First-principles data

AuTi₆Sb₂ (P6̄2m, no. 189) | DFT (r2SCAN) | energy of formation -0.46 eV/atom
RbAgTeCl6 (P312) | r2SCAN+rVV10 | energy of formation -1.10 eV/atom
ZrYS₃ (Pnma, no. 62) | DFT (r2SCAN) | energy of formation -2.08 eV/atom
Ca₇PoBr₁₂ (R3̄, no. 148) | r2SCAN+rVV10 | energy of formation -2.20 eV/atom
GaPd₃O₆ (Cmmm, no. 65) | DFT (r2SCAN) | energy of formation -0.83 eV/atom
SrCa2Ga (Cmcm) | DFT (r2SCAN) | energy of formation -0.28 eV/atom
RbLiHfO3 (Cmcm) | DFT (r2SCAN) | energy of formation -2.83 eV/atom
CoTa₄P (I422, no. 97) | DFT (r2SCAN) | energy of formation -0.59 eV/atom